clean TiN(100), WF6 adsorbed on a full inhibitor layer of aniline (bound by aniline → C6H6N* + ½ H2; 4.5 per nm²), simulation cell cross-section 1.78 nm² by rev-vdW-DF2//r²SCAN+rVV10 (remark: not checked against measurements) => non-dissociative adsorption energy (negative if bound) -0.48 eV